Q: What does HSE give for niobium molybdenum silicide (Nb2MoSi2) (space group P4/mbm, no. 127)?
A: The density of states within about 0.4 eV of the Fermi energy is 0.465 states/eV per atom.

Task: estimate the MS1 result for calcium scandium bismuth oxide (Ca2ScBiO6) (space group P2_1/c, no. 14).
Answer: directional harmonic mean hole mass ⟨1/mh*⟩⁻¹ 1.838 m₀

Task: estimate the r²SCAN result for a (010)-oriented surface of strontium tin selenide (Sr5SnSe6) (space group C2/m, no. 12) (13.1-Å-thick slab).
Answer: surface energy per unit area 0.73 J/m2

Task: estimate the MGGAC result for Sb2SeTe2 (space group P-1, no. 2).
Answer: directional harmonic mean hole mass ⟨1/mh*⟩⁻¹ 0.127 m₀

Task: estimate the HSE result for a (11-20)-oriented surface of Y-In-Sn compound YInSn (space group P3m1, no. 156) (11.4-Å-thick slab) (remark: doubtful: it includes the strain energy of another functional's geometry).
Answer: surface energy per unit area 0.53 J/m2

Task: estimate the GGA-PBEsol result for Sc2AsPO8 (space group Amm2).
Answer: bulk elastic modulus 88 GPa

Q: What does GGA-PBEsol give for a neutral vacancy on the antimony sublattice (V_Sb) (next to 3 Pt and 1 Sb) in manganese platinum antimonide (MnPt3Sb8) (space group R-3, no. 148) (periodic cell with 24 atoms) (remark: not the ground state)?
A: The mean radial displacement of the defect's first coordination shell (positive outward) is -0.044 Å and the max. displacement of host atoms is 0.356 Å.

Q: What does PBEsol+DMFT give for a (11-20)-oriented surface of cobalt platinum telluride (Co2PtTe6) (space group P-31m, no. 162) (13.4-Å-thick slab)?
A: The maximum PM-phase persistent d-shell moment is 0.213 μB, the highest instantaneous on-site magnetic moment of the d electrons is 1.399 μB and the effective mass enhancement is 1.173.

Q: What does HSE give for a neutral O interstitial in GeAl2O4 (space group Ama2) (42-atom cell)?
A: The max. displacement of host atoms is 0.280 Å.

Task: estimate the HSE result for a (100)-oriented film of zirconium aluminum silicide (Zr2AlSi2) (approximately 8 Å thick, indexed in the unit cell of the ordered structure).
Answer: work function Φ 4.25 eV

Q: What does N12 give for a niobium dopant on an aluminum site (Nb_Al) in D0c AlPt3 (12.5% Nb-doped)?
A: The density of states within about 0.4 eV of the Fermi energy is 0.498 states/eV per atom.

Task: estimate the LDA+U result for lithium uranium bromide (Li2UBr6) (space group P-31c, no. 163) (remark: not the ground state).
Answer: directional harmonic mean hole mass ⟨1/mh*⟩⁻¹ 1.046 m₀ and highest spin moment of any atom 1.937 μB

Task: estimate the r²SCAN result for a neutral tantalum-on-titanium antisite (Ta_Ti) in tantalum titanium oxide (Ta2TiO6) (space group P4_2/mnm, no. 136) (36-atom supercell, referenced to the pure elements).
Answer: defect formation energy 2.03 eV

Task: estimate the GGA-PBEsol result for a (010) film of Sc3As2S (about 8 Å thick, with Ga for the outermost Sc) (remark: doubtful).
Answer: work function Φ 5.00 eV

Task: estimate the r²SCAN result for the Pt-Cu-Ag compound PtCu2Ag3 (space group Cm, no. 8).
Answer: theoretical band gap 0.00 eV

Task: estimate the LDA result for a neutral vacancy on the cadmium sublattice (V_Cd) (site 1 of 4) in Zn3Cd4S4Se3 (space group R3m, no. 160) (periodic cell with 42 atoms) (remark: doubtful: the moment doesn't fit the electron count, so bands are partly filled on this k-mesh).
Answer: total magnetization of the cell 0.977 μB and highest spin moment of any atom 0.458 μB